Computed values

According to PBEsol, Ta2MoMnRu2 (I4mm) (remark: doubtful: the cell and its end members may not have kept one structure) has a ΔH_mix relative to Ta₃MnRu₂ (P4/mmm) and Mo₃MnRu₂ (P4/mmm) of 33.90 meV/atom.
At the HSE06 level, intermetallic TaMo₅Mn₂Ru₄ (I4mm) (remark: doubtful: it includes the strain energy of another functional's geometry) shows a ΔH_mix relative to Ta₃MnRu₂ (P4/mmm) and Mo₃MnRu₂ (P4/mmm) of 265.0 meV/atom.